Calculated properties

HSE06-D3(BJ)//r2SCAN+rVV10 run on chlorinated monoclinic HfO2(-111), with 9.2 Cl per nm², reaction Hf(dmae)* + 3 Cl* → Hf vacancy + HfCl3(dmae)(g) (dmae = 2-dimethylaminoethoxide) at a top Hf atom (originally bonded to 4 O and 3 Cl), 1.31 nm² cell (remark: not checked against measurements; includes the strain of a crowded layer; may include a rearrangement of the surface) finished: desorption energy of the etch product = 2.28 eV
ωB97M-V//PBE0-D3(BJ) run on the gas-phase reaction Ti(C5Me5)(OMe)3 + H2O → Ti(OH)(OMe)3 + C5Me5H (remark: not checked against measurements) finished: reaction enthalpy at 298 K = 19.3 kJ/mol, Gibbs energy of reaction at 298 K and 1 bar = -1 kJ/mol, Gibbs energy of reaction at 500 K and 1 bar = -14 kJ/mol, Gibbs energy of reaction at 700 K and 1 bar = -27 kJ/mol